First-principles data

When the (110) surface of Co2NiCu2 (space group I4mm) (3.5 Å film) is calculated with GGA-PBEsol, the magnetic moment is 0.86 Bohr magnetons per atom. When the (101) surface of anatase TiO2 (space group I41/amd) (3.5 Å film) is calculated with HSE12s, the conduction band minimum below the vacuum level is 4.02 eV. In experiments on TiO2 (anatase, I41/amd), the electron affinity is 4.2 eV. When a neutral Y vacancy (10-fold site) in Y4CSn2 (space group I4/mmm) (35-atom cell, from the pure elements) is calculated with HSE (remark: doubtful: it includes the strain energy of another functional's geometry), the defect formation energy is 4.11 eV. We ran PET-OMat-S (machine-learned potential) on Ta₂Co₃Cu₃ (space group Cm) and found that its bulk modulus B is 197 GPa. When a substitutional Fe impurity at the Mn site (next to 6 Al and 6 Mn) in rhombohedral Mn₅Al₈ (site fraction 1/10) is calculated with GGA-PBEsol, the substitutional energy is -0.13 eV. We ran HSE on Be₂AsN₃ (space group Cmc2₁) and found that its calculated electronic band gap is 5.13 eV. We ran HSE on Mg₂PtSn (space group P6₃/mmc) and found that its average DOS within approximately ±0.2 eV of the Fermi level is 0.159 states/eV per atom. When the (101) surface plane of RuNi₈ (space group I4/mmm) (12.7 Å slab) is calculated with GGA-PBEsol, the magnetic moment is 0.62 Bohr magnetons per atom. When the (100) surface plane of La₂Ni₂Zn (space group Immm) (6.5 Å slab) is calculated with HSE, the calculated electronic band gap is 0.00 eV. When the (001) surface of ScCrO3 (space group Pnma) (7.5 Å film) is calculated with HSE (remark: not the ground state), the IP is 6.19 eV. When the (110) surface plane of Ti₅RuFe₄ (space group P4/mmm) (6.3 Å slab) is calculated with r²SCAN (remark: doubtful), the E_surf is 2.48 J/m². When Sc₂PdCu (space group P4/mmm) is calculated with PET-OMAD-S (machine-learned potential), the bulk modulus B is 101 GPa.